Calculated properties

an SnS-type monolayer of PbSnS2 (Sn and S above, Pb and S below), uniform polarization reversal at fixed lattice, s is the path length over all atoms by r2SCAN+rVV10 (remark: not checked against measurements) -> polar displacement of the metals along the armchair axis at s = 0.58 Å -0.17 Å, polar displacement of the metals along the armchair axis at s = 0.67 Å -0.22 Å, polar displacement of the metals along the armchair axis at s = 0.74 Å -0.26 Å